Computed values

CuZn<sub>2</sub>BSe<sub>4</sub> (C2, monoclinic) by MACE-MPA-0 (machine-learned potential) => volume per atom 20.5 Å³ per atom
NiAg3Al (Cm) by DFT-PBEsol => volume per atom 15.2 Å³ per atom
Sc<sub>3</sub>BiS<sub>6</sub> (P2<sub>1</sub>/m, monoclinic) by DFT-PBEsol => volume per atom 20.2 Å³ per atom
Pd<sub>6</sub>MgIn (Cmmm, orthorhombic) by LAK => volume per atom 16.9 Å³ per atom
Zr4TiSn3O16 (Pmm2) by DFT-r2SCAN => volume per atom 12.3 Å³ per atom
MgHg<sub>2</sub>S<sub>3</sub> (Cmc2<sub>1</sub>, orthorhombic) by DFT-r2SCAN => volume per atom 24.9 Å³ per atom
LaIrGa3 (Fmm2) by rMS-RPBEl => volume per atom 19.8 Å³ per atom
NbRhNi<sub>2</sub> (Pmmn, orthorhombic) by MACE-MPA-0 (machine-learned potential) => volume per atom 13.3 Å³ per atom
NiFe<sub>3</sub>Co<sub>3</sub> (Fmm2, orthorhombic) by MACE-MPA-0 (machine-learned potential) => volume per atom 11.5 Å³ per atom
Ca<sub>2</sub>Ta<sub>2</sub>Ni<sub>11</sub>Pd (I4/mmm, tetragonal) by DFT-PBEsol => volume per atom 12.9 Å³ per atom
Mg<sub>3</sub>Se<sub>2</sub>Te (Cc, monoclinic) by DFT-PBEsol => volume per atom 28.4 Å³ per atom
Ta<sub>2</sub>V<sub>3</sub>Cu (R-3m, rhombohedral) by PET-OMAD-S (machine-learned potential) => volume per atom 14.2 Å³ per atom
Zr<sub>2</sub>GaC (R3m, rhombohedral) by PET-OMat-S (machine-learned potential) => volume per atom 17.2 Å³ per atom
Co<sub>2</sub>PtNi<sub>3</sub> (R-3m, rhombohedral) by DFT-PBEsol => volume per atom 11.3 Å³ per atom
KRbCdCl<sub>2</sub>Br<sub>2</sub> (Cmcm, orthorhombic) by MS1 => volume per atom 33.7 Å³ per atom
PbCl<sub>3</sub> (Fm-3m, cubic) by DFT-HSE06 => volume per atom 38.8 Å³ per atom
V<sub>3</sub>WRu<sub>2</sub> (Cmmm, orthorhombic) by r2SCAN+SOC => volume per atom 13.7 Å³ per atom
Cs<sub>4</sub>Pb<sub>4</sub>I<sub>9</sub>Br<sub>3</sub> (Pm, monoclinic) by PET-MAD-S 1.6 (machine-learned potential) => volume per atom 44.3 Å³ per atom
MnGa12 (Im-3) by DFT-r2SCAN (remark: doubtful) => volume per atom 17.0 Å³ per atom
Mg<sub>3</sub>CdSeTe<sub>3</sub> (Amm2, orthorhombic) by DFT-PBEsol => volume per atom 31.8 Å³ per atom
HfAs (Cmcm, orthorhombic) by PET-MAD-S 1.6 (machine-learned potential) => volume per atom 19.3 Å³ per atom
Au<sub>2</sub>AgPd<sub>7</sub>Sn<sub>2</sub> (Cm, monoclinic) by DFT-HSE06 => volume per atom 16.5 Å³ per atom
Cu<sub>2</sub>SiS<sub>3</sub> (Cmc2<sub>1</sub>, orthorhombic) by DFT-r2SCAN => volume per atom 17.4 Å³ per atom
FrAgSnCl<sub>2</sub>F<sub>4</sub> (C2, monoclinic) by DFT-HSE06 => volume per atom 26.7 Å³ per atom